{"compound": "tetragonal (P42/nmc) Hf0.5Zr0.5O2 with La on 12.5% of the cation sites and Nb on 12.5% of the cation sites", "system": "stress-free, one quasi-random Hf12Zr12La4Nb4O64 cell", "method": "LDA", "remark": "not checked against measurements", "minimum pseudocubic lattice parameter [angstrom]": 5.097, "middle pseudocubic lattice parameter [angstrom]": 5.107, "max(apc, bpc, cpc) [angstrom]": 5.153}
{"compound": "polar Pca2₁ phase of Hf0.5Zr0.5O2 with 6.25 cat.% Ti", "system": "clamped to the polar phase's (001) plane at -2% biaxial strain, in its own lowest orientation, one quasi-random Hf15Zr15Ti2O64 cell", "method": "r2SCAN", "remark": "not checked against measurements", "minimum pseudocubic lattice parameter [angstrom]": 4.930, "middle pseudocubic lattice parameter [angstrom]": 5.160, "max(apc, bpc, cpc) [angstrom]": 5.281}
{"compound": "t-phase ZrO2 (space group P42/nmc) with 6.25 cation% Lu and 6.25 cation% Nb", "system": "stress-free, one quasi-random Zr28Lu2Nb2O64 cell", "method": "PBEsol", "remark": "not checked against measurements", "minimum pseudocubic lattice parameter [angstrom]": 5.070, "middle pseudocubic lattice parameter [angstrom]": 5.084, "max(apc, bpc, cpc) [angstrom]": 5.176}
{"compound": "tetragonal (P42/nmc) HfO2 with Y on 6.25% of the cation sites and compensating vacancies on 1.56% of the O sites", "system": "clamped to the polar phase's (001) plane at +2% biaxial strain, in its own lowest orientation, one quasi-random Hf30Y2O63 cell", "method": "LDA", "remark": "not checked against measurements; the tetragonal cell is distorted, and is tetragonal only on average", "minimum pseudocubic lattice parameter [angstrom]": 5.023, "middle pseudocubic lattice parameter [angstrom]": 5.092, "max(apc, bpc, cpc) [angstrom]": 5.298}
{"compound": "Sr-doped m-Hf0.5Zr0.5O2 (P21/c), 9.38 cat% Sr, with 4.69% compensating O vacancies", "system": "stress-free, one quasi-random Zr15Hf14Sr3O61 cell", "method": "PBEsol", "remark": "not checked against measurements", "minimum pseudocubic lattice parameter [angstrom]": 5.157, "middle pseudocubic lattice parameter [angstrom]": 5.206, "max(apc, bpc, cpc) [angstrom]": 5.308}
{"compound": "monoclinic HfO2 (P21/c) alloyed with Si at 6.25% of the metal sites", "system": "clamped to the polar phase's (001) plane at +2% biaxial strain, in its own lowest orientation, one quasi-random Hf30Si2O64 cell", "method": "LDA", "remark": "not checked against measurements", "minimum pseudocubic lattice parameter [angstrom]": 5.047, "middle pseudocubic lattice parameter [angstrom]": 5.050, "max(apc, bpc, cpc) [angstrom]": 5.311}
{"compound": "nonpolar orthorhombic Pbcn polymorph of HfO2 in which La occupies 3.12% of the metal positions and F occupies 1.56% of the anion positions", "system": "stress-free, one quasi-random Hf31LaO63F cell", "method": "r2SCAN", "remark": "not checked against measurements", "minimum pseudocubic lattice parameter [angstrom]": 4.932, "middle pseudocubic lattice parameter [angstrom]": 5.238, "max(apc, bpc, cpc) [angstrom]": 5.752}
{"compound": "monoclinic ZrO2 (P21/c) alloyed with Al and W at 6.25% and 3.12% of the metal sites, respectively", "system": "stress-free, one quasi-random Zr29Al2WO64 cell", "method": "r²SCAN+rVV10", "remark": "not checked against measurements", "minimum pseudocubic lattice parameter [angstrom]": 5.112, "middle pseudocubic lattice parameter [angstrom]": 5.160, "max(apc, bpc, cpc) [angstrom]": 5.326}
{"compound": "tetragonal (P42/nmc) HfO2 with Sc on 6.25% of the cation sites and compensating vacancies on 1.56% of the O sites", "system": "clamped to the polar phase's (111) plane at -3% biaxial strain, in its own lowest orientation, one quasi-random Hf30Sc2O63 cell", "method": "PBEsol", "remark": "not checked against measurements; the tetragonal cell is distorted, and is tetragonal only on average", "minimum pseudocubic lattice parameter [angstrom]": 5.104, "middle pseudocubic lattice parameter [angstrom]": 5.107, "max(apc, bpc, cpc) [angstrom]": 5.237}
{"compound": "polar Pca2₁ phase of Hf0.5Zr0.5O2 with 6.25 cat.% La and compensating vacancies on 1.56% of O sites", "system": "clamped to the polar phase's (111) plane at +3% biaxial strain, in its own lowest orientation, one quasi-random Hf15Zr15La2O63 cell", "method": "r²SCAN+rVV10", "remark": "not checked against measurements", "minimum pseudocubic lattice parameter [angstrom]": 5.134, "middle pseudocubic lattice parameter [angstrom]": 5.153, "max(apc, bpc, cpc) [angstrom]": 5.345}
{"compound": "Sc-substituted Pbca ZrO2 (antipolar orthorhombic), Sc/(all cations) = 6.25%, compensating O vacancy site fraction = 1.56%", "system": "clamped to the polar phase's (001) plane at -2% biaxial strain, in its own lowest orientation, one quasi-random Zr30Sc2O63 cell", "method": "PBEsol", "remark": "not checked against measurements", "minimum pseudocubic lattice parameter [angstrom]": 4.949, "middle pseudocubic lattice parameter [angstrom]": 5.141, "max(apc, bpc, cpc) [angstrom]": 5.251}
{"compound": "polar orthorhombic (Pca21) Hf0.5Zr0.5O2 with Gd on 6.25% of the cation sites and compensating vacancies on 1.56% of the O sites", "system": "clamped to the polar phase's (001) plane at -3% biaxial strain, in its own lowest orientation, one quasi-random Hf15Zr15Gd2O63 cell", "method": "PBEsol", "remark": "not checked against measurements", "minimum pseudocubic lattice parameter [angstrom]": 4.901, "middle pseudocubic lattice parameter [angstrom]": 5.101, "max(apc, bpc, cpc) [angstrom]": 5.321}
{"compound": "tetragonal-phase HfO2 (P42/nmc) with substitutional nitrogen on 3.12% of the anion sublattice and 1.56% of oxygen sites left empty as compensating vacancies", "system": "stress-free, Hf32O61N2 cell", "method": "HSE06", "remark": "not checked against measurements; the tetragonal cell is distorted, and is tetragonal only on average", "minimum pseudocubic lattice parameter [angstrom]": 5.068, "middle pseudocubic lattice parameter [angstrom]": 5.085, "max(apc, bpc, cpc) [angstrom]": 5.169}
{"compound": "monoclinic P21/c phase of HfO2 with 1.56% uncompensated vacancies on the O sublattice", "system": "clamped to the polar phase's (111) plane at -2% biaxial strain, in its own lowest orientation, Hf32O63 cell", "method": "r2SCAN", "remark": "not checked against measurements; the monoclinic phase is strongly distorted", "minimum pseudocubic lattice parameter [angstrom]": 5.025, "middle pseudocubic lattice parameter [angstrom]": 5.157, "max(apc, bpc, cpc) [angstrom]": 5.350}
{"compound": "polar Pca2₁ phase of ZrO2 with 3.12 cat.% Ca and compensating vacancies on 1.56% of O sites", "system": "clamped to the polar phase's (111) plane at -3% biaxial strain, in its own lowest orientation, one quasi-random Zr31CaO63 cell", "method": "r2SCAN", "remark": "not checked against measurements", "minimum pseudocubic lattice parameter [angstrom]": 5.042, "middle pseudocubic lattice parameter [angstrom]": 5.066, "max(apc, bpc, cpc) [angstrom]": 5.222}
{"compound": "polar Pca2₁ phase of Hf0.5Zr0.5O2 with 6.25 cat.% Ge", "system": "clamped to the polar phase's (001) plane at +1% biaxial strain, in its own lowest orientation, one quasi-random Hf15Zr15Ge2O64 cell", "method": "LDA", "remark": "not checked against measurements", "minimum pseudocubic lattice parameter [angstrom]": 4.950, "middle pseudocubic lattice parameter [angstrom]": 5.027, "max(apc, bpc, cpc) [angstrom]": 5.266}